Au7AgIn2Sn2 in C2/m, Bi substituting for Sn, 1 in 4 | r2SCAN (remark: doubtful) | substitutional energy 0.19 eV
ilmenite cadmium metastannate, Rh-for-Sn substitution, on 1 of 8 sublattice sites | HSE06 (remark: doubtful: it includes the strain energy of another functional's geometry) | substitutional energy 3.19 eV
MoVS3Te in P-6m2, Re substituting for Mo (next to 6 S), 1 in 6 | rVV10 | substitutional energy 1.36 eV
intermetallic BaMg₆Zn₄ in P6̄m2, no. 187, Cu-for-Zn substitution (8-fold site), on 1 of 12 sublattice sites | r2SCAN | substitutional energy 0.34 eV
rhombohedral lanthanum aluminium oxide in R3̄c, no. 167, Ta-for-Al substitution, on 1 of 8 sublattice sites | r2SCAN+rVV10 | substitutional energy 4.55 eV
Si4Ge3Sn in Cmm2, B substituting for Si (next to 1 Ge, 2 Si and 1 Sn), 1 in 16 | r2SCAN+rVV10 (remark: doubtful: it includes the strain energy of another functional's geometry) | substitutional energy 0.67 eV
intermetallic WMn₂ in Fd3̄m, no. 227, Fe-for-Mn substitution, on 1 of 16 sublattice sites | OFR2 (remark: doubtful: it includes the strain energy of another functional's geometry) | substitutional energy 0.14 eV
Sr2HfTiO6 in C2/m, Sc substituting for Ti, 1 in 4 | HSE06 (remark: doubtful: a missing or small moment may come from starting with too little spin, or none) | substitutional energy 2.88 eV
intermetallic Ca₂TiIr₃ in P6₃/mmc, no. 194, Mn-for-Ti substitution, on 1 of 6 sublattice sites | PBEsol | substitutional energy 1.33 eV
intermetallic ZrNbZn₆ in P4/mmm, no. 123, Ag-for-Zn substitution (next to 4 Nb and 8 Zn), on 1 of 24 sublattice sites | BEEF-vdW | substitutional energy 0.93 eV
WCrMn4 in F-43m, Mo substituting for W, 1 in 4 | HSE06 | substitutional energy 0.09 eV
Hf₄ZnN₂S in P6̄m2, no. 187, C-for-N substitution, on 1 of 8 sublattice sites | PBEsol | substitutional energy 1.17 eV
TiNb2WC2 in Pm, O substituting for C (next to 5 Nb and 1 Ti), 1 in 8 | PBEsol | substitutional energy -2.77 eV
Ac₂NOCl in P3m1, no. 156, Br-for-Cl substitution, on 1 of 9 sublattice sites | optPBE-vdW | substitutional energy 0.44 eV
β-GaS in P63/mmc, Sb substituting for Ga, 1 in 16 | HSE06 (remark: doubtful: it includes the strain energy of another functional's geometry) | substitutional energy 2.76 eV
zinc indium sulfide Zn₂In₂S₅ in R3m, no. 160, P-for-S substitution (next to 1 Zn), on 1 of 20 sublattice sites | rVV10 | substitutional energy 2.09 eV